* Ni2Cu2N in P4/mmm, +0.8% uniaxial strain along [110]: PBEsol (remark: doubtful) N(E) within ~0.2 eV of EF 0.664 states/eV per atom, spin polarization near the Fermi level -33.23 %
* Sn3Sb2 in Pn-3m, +1% biaxial strain in the (001) plane: PBE strain energy per atom 0.234 meV/atom, ⟨σ∥⟩ (tension positive) 0.168 GPa
* polar orthorhombic hafnia in Pca2₁, #29, [010] axis strained uniaxially by +1.6%: PBEsol maximum first-shell Hf–neighbour separation r_max 2.225 Å, average strain perpendicular to the loading direction -0.443 %
* GaSc₂N₃ in Immm, #71: PBE enthalpy of formation -1.22 eV per atom
* IrCo2Ni in P4/mmm: PBE mean atomic volume 11.9 Å³/atom
* MgGe₂SnTe₅ in P3m1, #156, [0001] axis strained uniaxially by -1%: rev-vdW-DF2 average strain perpendicular to the loading direction 0.368 %
* rhombohedral potassium niobate: GW (G0W0@LDA) calculated Eg^dir 4.506 eV
* CaCu5-type LaCo5 in P6/mmm: PBEsol magnetic moment 1.13 μ_B/atom; vs measured: saturation moment per atom 1.18 μB (CaCu5 type)